Simulation summary

r²SCAN run on 2H-tungsten diselenide, rhenium-vacancy pair (Re_W–V_Se), 2H structure, lattice parameters fixed at measured values, net charge +1 finished: 2-atom average of the Se net atomic charge (Bader) at 4.1 Å from the defect center = -0.54 e, Q_Se (Bader, single atom at r = 4.2 Å from the defect centre) = -0.50 e, 2-atom average of the W net atomic charge (Bader) at 4.2 Å from the defect center = 1.09 e